DFT results

At the WC level, a sheet of HfRe2S3Se3 (remark: doubtful: it includes the strain energy of another functional's geometry) shows an enthalpy of mixing from the two-dimensional end members HfSSe and ReSSe of the same structure type of -221.9 meV/atom.